{"compound": "SiH2(NHtBu)2 adsorbed on α-cristobalite SiO2(101) with 4.9 single silanols per nm²", "system": "coverage 0.61 per nm², intact", "method": "r2SCAN+rVV10", "Bader charge on the adsorbate (net, positive for electron loss) [e]": 0.14, "shift in the local vacuum level above the surface upon adsorption [eV]": -0.73}
{"compound": "hexafluoroacetylacetone (enol) adsorbed on bare InP(110)", "system": "coverage 0.68 per nm², intact", "method": "r2SCAN+rVV10", "Bader charge on the adsorbate (net, positive for electron loss) [e]": -0.98, "shift in the local vacuum level above the surface upon adsorption [eV]": 0.40}